Task: estimate the r2SCAN ΔSCF result for a Zn atom (neighbours O at 1.90, 1.97 and 2.03 Å; H at 1.65 Å; nearest metal Ga at 2.97 Å; 1.65 Å from the defect) at an O vacancy holding two H (charge +2; as one H on metal and a hydroxyl; the missing O was bonded to 3 In and 1 Zn; nearest metals Zn at 1.7 Å, In at 2.2 Å, In at 2.3 Å, In at 2.5 Å and Zn at 3.0 Å) in InGaZnO4 (amorphous) (remark: not checked against measurements; a learned potential made the glass; without the cell's charged background, about 0.2 eV higher per unit of positive charge).
Answer: core-level Zn 2p binding-energy shift (relative to its element's mean in the defect-free film) 0.52 eV